Simulation summary

1. KLiBi2O6 [R32]: MACE-MPA-0 (machine-learned potential) (remark: doubtful: the cell and its end members may not have kept one structure) energy of mixing ΔE_mix (reference states: LiBiO3 and KBiO3, both in space group R-3c) 57.46 meV atom⁻¹
2. NbSiC2 [R3m]: DFT (r2SCAN) electronic density of states at the Fermi level N(EF) 0.467 states/eV per atom, ⟨vF⟩ 3.433 10⁵ m/s
3. RuPdGe2 [Pmn21], (010) surface, 17.4 Å film: MACE-MPA-0 (machine-learned potential) γ_surf 1.56 J/m^2
4. LiRuIn2 [Fm-3m], (110) surface, 9.1 Å film: PET-MAD-S 1.6 (machine-learned potential) γ_surf 0.99 J/m^2
5. zinc-blende FeN [F-43m], (110) surface, 9.0 Å film: PET-OMat-S (machine-learned potential) γ_surf 1.37 J/m^2
6. CdHgSSe(11-20) surface [P3m1], 8.6 Å film: HSE06+D3(BJ) ionization potential 6.40 eV
7. L12 LaTl3(111) surface [Pm-3m], 11.1 Å film: PW91 work function Φ 3.48 eV
8. Hf2ZrS5Te [P3m1], neutral H(i), 36-atom cell: DFT (LDA) electronic DOS in a window of about ±0.4 eV centered on the Fermi energy 0.174 states/eV per atom
9. sodium lanthanum sulfide(110) surface [I41/amd], 8.1 Å film: DFT-PBE electron affinity (EA) 2.10 eV
10. ilmenite-type ZnSnO3 [R-3], (0001) surface, 19.1 Å film: DFT-PBE electron affinity (EA) 5.28 eV
11. B2 ruthenium aluminide(110) surface [Pm-3m], 10.5 Å film: DFT-PBE work function Φ 4.72 eV
12. Cd2InGa3S8 [C2]: PBE0 calculated VBM–CBM gap 2.86 eV